DFT results

[ωB97X-D3(BJ)] gaseous MgHCl, name: chlorohydridomagnesium: zero-point energy correction = 0.175 eV
[DFT-HSE06] Hf-site In near the a-HfO2/a-InGaZn4O7 interface, 0.7 Å into the amorphous HfO2 from interface 1, at a site bonded to 5 O (remark: one site in one model; a metastable level; this method missed its lab check): Et − Ev (0/-1), a-HfO2 = 1.16 eV, (0/-1) charge transition level below the CBM of amorphous HfO2 = 4.39 eV
[DFT-HSE06] hydrogen interstitial (H_i) in a-In-Ga-Zn-O with In:Ga:Zn = 1:4:1, Fermi level at the conduction band minimum, against ½H2 (remark: a learned potential made the glass; not checked against measurements): SD over samples of the formation energy at the ground-state site, q = +1 = 0.18 eV, sample-to-sample standard deviation of the defect formation energy at the lowest-energy site (q = -1, only hydride configurations counted at q = -1) = 0.27 eV
[r²SCAN+rVV10//rev-vdW-DF2] Al(CH3)3* + NiCl2* → Al(CH3)3Cl* + NiCl* on NiAl(110) (Al/Ni termination) (remark: this method puts whole depositions too far uphill): energy change of the surface reaction, each species adsorbed on its own = 0.51 eV